Simulation summary

| Crystal | Space group | Case | Method | Remark | Result | measured |
|---|---|---|---|---|---|---|
| Cu2SiSeS2 | Imm2 | F(Se) defect, defect formation energy minimized over growth conditions | r2SCAN with HSE06 band edges | - | formation energy E_f of the defect with charge +1 for a Fermi level at the top of the valence band 1.18 eV; formation energy E_f of the defect with charge 0 for a Fermi level at the top of the valence band 2.07 eV; formation energy E_f of the defect with charge -1 for a Fermi level at the top of the valence band 2.35 eV | - |
| 2H-silicon carbide | P63mc | v(Si) defect | HSE06 | - | (-2/-3) thermodynamic transition level above the valence band edge 2.56 eV; (-2/-3) thermodynamic transition level below the conduction band edge 0.61 eV; (-3/-4) thermodynamic transition level above the valence band edge 3.04 eV; (-3/-4) thermodynamic transition level below the conduction band edge 0.12 eV | - |
| baddeleyite-type titanium dioxide | P21/c | H(i) defect, defect formation energy minimized over growth conditions | r2SCAN with HSE06 band edges | further charges may be stable | formation energy E_f of the defect with charge +1 for a Fermi level at the top of the valence band -1.62 eV; formation energy E_f of the defect with charge 0 for a Fermi level at the top of the valence band 1.82 eV; formation energy E_f of the defect with charge -1 for a Fermi level at the top of the valence band 5.76 eV | - |
| Hf2C | Fd-3m | dilute O(C) defect | r²SCAN | with a chemical potential of -2.32 eV for the replaced atom | solution energy relative to the elemental solute -5.27 eV | - |
| Ca2LaN2 | R-3m | - | r2SCAN+rVV10 | - | vertical distance between the top and bottom atoms of a layer 5.54 Å; layer strain upon isolation from the bulk 0.0 %; layer-to-layer distance in the crystal 9.48 Å; closest atomic contact between neighboring layers 4.46 Å | - |
| Cu6Zn3Sn3Se4S8 | Cm | v(Zn) defect, 2a (0.51, 0, 0.51), allowed μi giving the lowest defect ΔHf | r2SCAN with HSE06 band edges | further charges may be stable | E_form (EF at midgap) 1.17 eV | - |
| AlB2-type tantalum diboride (10-11) | P6/mmm | top layer B, then Ta | r²SCAN | - | E_vac − EF 4.43 eV | TaB2 (P6/mmm): work function 4.09 eV (298 K) |
| rhenium oxytetrafluoride (100) | C2/c | top layer half a layer of F, then F, 2 F, Re, OF, Re and OF | r2SCAN+rVV10 | - | sphere-integrated magnetic moment of the topmost rhenium atoms 0.34 μ_B | - |